We ran vdW-DF2 on Sb2Ga2O4SeS (I4mm) (remark: doubtful: it includes the strain energy of another functional's geometry) and found that its mixing enthalpy with respect to P4mm SbGaO2S and P4mm SbGaO2Se is 3.846 meV per atom.